Computed values

At the r2SCAN+rVV10 on rev-vdW-DF2 geometries level, an ordered monolayer of the thiol C7H8S (R-SH → RS* + ½ H2, R = benzyl) on bare Au(111) (remark: this kind of calculation missed its lab check; without the metal adatoms that real thiolates bind; without the herringbone reconstruction) shows a molecular areal density of lowest energy per molecule (candidates 3.43, 3.92 and 4.58) of 4.58 molecules/nm².